compound, space group, method, result
CsKAgSb, P21/m, r2SCAN with spin–orbit coupling, valence-band spin splitting 0.00 meV; linear-in-k valence-band spin-splitting parameter 0.00 eV Å; spin splitting of the conduction band 0.00 meV; conduction-band spin-splitting coefficient α 0.00 eV Å
Cs4Ta2S11, Pca21, r2SCAN with spin–orbit coupling, valence-band spin splitting 0.00 meV; spin splitting of the conduction band 2 meV
Bi2CuInSe5, Cmc21, r2SCAN with spin–orbit coupling, valence-band spin splitting 0.00 meV; spin splitting of the conduction band 0.00 meV; conduction-band spin-splitting coefficient α 0.23 eV Å
RbRa2AtO6, R-3, r2SCAN with spin–orbit coupling, valence-band spin splitting 0.00 meV; linear-in-k valence-band spin-splitting parameter 0.00 eV Å; spin splitting of the conduction band 0.00 meV; conduction-band spin-splitting coefficient α 0.00 eV Å
CsC10, Im-3, r2SCAN with spin–orbit coupling, valence-band spin splitting 0.00 meV; linear-in-k valence-band spin-splitting parameter 0.00 eV Å; conduction-band split-off energy 0.008 eV; spin splitting of the conduction band 0.00 meV; conduction-band spin-splitting coefficient α 0.00 eV Å
C2S2Cl4, P21/c, r2SCAN with spin–orbit coupling, valence-band spin splitting 0.00 meV; linear-in-k valence-band spin-splitting parameter 0.00 eV Å; spin splitting of the conduction band 0.00 meV; conduction-band spin-splitting coefficient α 0.00 eV Å
C12H15ClN2OS, P-1, r2SCAN with spin–orbit coupling, valence-band spin splitting 0.00 meV; linear-in-k valence-band spin-splitting parameter 0.00 eV Å; spin splitting of the conduction band 0.00 meV; conduction-band spin-splitting coefficient α 0.00 eV Å
ZnMo2O7, P21, r2SCAN with spin–orbit coupling, valence-band spin splitting 0.00 meV; spin splitting of the conduction band 30 meV
K2TiF6 (dipotassium hexafluorotitanate), P63mc, r2SCAN with spin–orbit coupling, valence-band spin splitting 6 meV; spin splitting of the conduction band 0.00 meV
Cs2NaScH6, Fm-3m, r2SCAN with spin–orbit coupling, valence-band spin splitting 0.00 meV; linear-in-k valence-band spin-splitting parameter 0.00 eV Å; spin splitting of the conduction band 0.00 meV; conduction-band spin-splitting coefficient α 0.00 eV Å
Fr2PdH4, P42/mnm, r2SCAN with spin–orbit coupling, valence-band spin splitting 0.00 meV; linear-in-k valence-band spin-splitting parameter 0.00 eV Å; spin splitting of the conduction band 0.00 meV; conduction-band spin-splitting coefficient α 0.00 eV Å
NaBaClF2, P4mm, r2SCAN with spin–orbit coupling, valence-band spin splitting 0.00 meV; spin splitting of the conduction band 0.00 meV; conduction-band spin-splitting coefficient α 0.06 eV Å